Simulation summary

reaction Ru(Me-amd)2* + O* → Ru(Me-amd)* + CH3NC(CH3)(O)NCH3* on Ru(10-15), Me-amd: N,N'-dimethylacetamidinate by rev-vdW-DF2 (remark: this method puts whole depositions too far uphill) -> reaction energy (each species adsorbed separately) 0.98 eV
clean Mo(110), reaction HfCp(OMe)3 → Hf(OMe)3* + C5H5* (HfCp(OMe)3 = (cyclopentadienyl)trimethoxohafnium), simulation cell cross-section 1.12 nm² by r2SCAN+rVV10 (remark: not checked against measurements) -> reaction energy (from the separated reactants to the adsorbed products) -3.71 eV
clean W(110), reaction HfCp(NMe2)3 → C11H22HfN3* + H* (by C-H scission; HfCp(NMe2)3 = (cyclopentadienyl)tris(dimethylamido)hafnium) at a full inhibitor layer of N,N-dimethylaniline (bound by PhNMe2 → C8H10N* + ½ H2; 2.0 per nm²), simulation cell cross-section 1.48 nm² by r2SCAN+rVV10 (remark: not checked against measurements; a product has no bond to the surface, and might desorb) -> reaction energy (from the separated reactants to the adsorbed products) -0.06 eV
H atom transfer from adsorbed CH2C(CH2)C(CH2)CH2 to the Al-terminated RuAl(100) surface, leaving CH2C(CH)C(CH2)CH2* by optB88-vdW//rev-vdW-DF2 (remark: not checked against measurements) -> reaction energy (each species adsorbed separately) 1.24 eV
amorphous SiO2 slab terminated by 4.1 F per nm², reaction aniline → NHPh* + H* (by N-H scission, opening one of the surface's Si-O bonds), simulation cell cross-section 1.45 nm² by r2SCAN+rVV10 (remark: not checked against measurements; one patch of a glass that a learned potential made; the slab has a lower form) -> reaction energy (from the separated reactants to the adsorbed products) -0.24 eV